compound & symmetry & case & method & remark & ionization potential (IP) [eV] & experiment \\
\hline
monoclinic Sc$_2$STe$_2$ & Cm, no. 8 & free-standing 2D crystal, 2 layers & r2SCAN+D3(BJ) & doubtful & 5.24 & - \\
monoclinic VPt$_3$S$_3$Se$_5$ & Cm, no. 8 & free-standing 2D crystal, 2 layers & rVV10 & doubtful & 5.41 & - \\
orthorhombic Ga$_2$AlP$_2$Sb & Imm2, no. 44 & (010) slab, 12.0 Å film & r2SCAN meta-GGA & - & 4.85 & - \\
orthorhombic AgGaS$_2$ & Pmn2$_1$, no. 31 & (100) slab, 7.8 Å film & v2-sregTM & - & 5.81 & - \\
monoclinic LiBaGaP$_2$ & C2/m, no. 12 & (100) slab, 16.2 Å film & HSE12 & - & 3.78 & - \\
InGaAl3Sb5 & R3m & (11-20) surface, 6.6 Å film & HSE06 hybrid DFT & - & 5.17 & - \\
gamma′-GaSe & R-3m, no. 166 & free-standing 2D crystal, 3 layers & rev-vdW-DF2 & - & 5.47 & GaSe (phase not stated): ionisation energy 5.4 eV \\
HgZn$_2$S$_3$ & - & (11-20)-oriented slab, about 8 Å thick (on the ordered crystal's own axes), with Se for the outermost S & DFT-LDA & - & 6.10 & - \\
orthorhombic Sr$_2$SiO$_4$ & Fddd, no. 70 & (010) slab, 10.2 Å film & vdW-DF-cx & - & 4.50 & - \\
CuZnAs & F-43m & (110) surface, 4.1 Å film & GGA-PBEsol & - & 3.74 & - \\
Mg2Cd3SeTe4 & R3m & (11-20) surface, 9.0 Å film & HSE06 hybrid DFT & - & 6.07 & - \\
monoclinic CsBeCl$_3$ & C2/m, no. 12 & (110) slab, 14.0 Å film & GGA-PBEsol & - & 6.52 & - \\